DFT results

We ran MS1 on Ba2 Cu1 Pt1 [#160] (-1.5% (0001) biaxial strain) and found that its DOS within ~0.2 eV of EF is 0.888 states/eV per atom and its Fermi-surface average of vF is 3.161 10⁵ m/s.